PBE gives the (010) surface of TiPdSi2 in P21/m (5.3 Å film) a work function φ of 4.34 eV.

LDA (VWN) gives the VPt3(111) surface in Pm-3m (13.6 Å film) (remark: doubtful: it includes the strain energy of another functional's geometry) a surface formation energy of 2.22 J/m2.

PET-OMAD-S (machine-learned potential) predicts that calcium triphosphide in C2/m has a heat of formation of -0.68 eV atom⁻¹.

r2SCAN gives a neutral Si-on-Ge antisite defect (site 3 of 8) in Ge2Si in P3m1 (36-atom cell, Si-rich) (remark: doubtful: it includes the strain energy of another functional's geometry) a ΔEf of 0.10 eV.

HSE06@PBE gives the Ir2SbAsS2(001) surface in P21 (11.8 Å film) a computed energy gap of 1.01 eV.

PET-OMAD-S (machine-learned potential) predicts that the ordered Hf0.5Zr0.5S2(010) surface in P21/m (5.6 Å film) has a surface formation energy of 1.11 J/m2.

PBEsol gives the IrPtSi2(100) surface in Pmn21 (3.5 Å film) an average nearest-neighbor distance ⟨dNN⟩ of 2.365 Å, a film thickness (nucleus to nucleus) of 2.444 Å and a closest atom–atom distance of 2.365 Å.

PBEsol predicts that the Zr2NbN3(10-10) surface in P-3m1 (11.0 Å film) has an average nearest-neighbor distance ⟨dNN⟩ of 2.138 Å, a film thickness (nucleus to nucleus) of 9.772 Å and a closest atom–atom distance of 1.957 Å.

PBEsol gives the GeSi2C2Sn(010) surface in Cm (5.2 Å film) a surface formation energy of 1.49 J/m2.

optB86b-vdW predicts that a two-dimensional crystal of Sn2PtS3Se3 in Cm (2 layers) (remark: doubtful) has an ionization potential of 5.89 eV.

r2SCAN predicts that a Sn-on-Ta substitution (site 2 of 2) in ordered Ta0.75Nb0.25C in Cmmm (1 in 12) has an energy of substitution of 5.75 eV.

RPBE gives a N-on-O substitution (next to 1 Ti and 2 Zr) in ordered Zr0.5Ti0.5O2 in Pmc21 (1 in 16) (remark: doubtful: it includes the strain energy of another functional's geometry) an energy of substitution of 5.11 eV.

PBEsol gives the SrSnP(001) surface in P4/nmm (8.9 Å film) a work function φ of 4.59 eV.

PBE predicts that a two-dimensional crystal of ferrous selenide has a near-Fermi-level density of states (DOS, window half-width ≈ 0.4 eV) of 0.751 states/eV per atom.

MACE-MPA-0 (machine-learned potential) gives the (100) surface of tetragonal BaFe2As2 in I4/mmm (5.9 Å film) a surface formation energy of 1.03 J/m2.

PBE predicts that MgPb in P4/mmm has a mean atomic volume of 26.4 Å³ per atom.

PBE predicts that RuIrCo in P3m1 has a magnetization M of 0.45 μ_B/atom.

PBEsol+D3 predicts that a slab cut parallel to the (11-20) plane of BeSiP2 (about 11 Å thick (on the ordered crystal's own axes), with Sb for the outermost P) has an ionization potential of 4.85 eV.

PBE gives CaAl2C2 in P2/m a cell length a of 4.229 Å, a unit-cell edge length b of 3.195 Å, a unit cell dimension c of 5.747 Å, a crystal density of 2.650 g/cc, an average nearest-neighbor distance ⟨dNN⟩ of 2.092 Å and a conventional unit-cell parameter β of 107.7 degrees.

PBE+D3(BJ) gives ordered Cd0.5Zn0.5Br2 in C2/m a heat of formation of -1.03 eV atom⁻¹.

PBE gives NaLi3Al4O8 in C2 a heat of formation of -2.66 eV atom⁻¹.

As measured, AsI3 (R-3) has a band gap of 2.54 eV (single crystal, linear extrapolation to 0 K). PBE0 predicts that arsenous iodide in R-3 has a computed energy gap of 3.37 eV.

PBE+D3(BJ) gives the (001) surface of SrSi2 in P4332 (8.2 Å film) (remark: doubtful: it includes the strain energy of another functional's geometry) a surface formation energy of 1.15 J/m2.

r2SCAN gives a two-dimensional crystal of ScAgP2S6 in P-31c (2 layers) an ionization potential of 6.36 eV.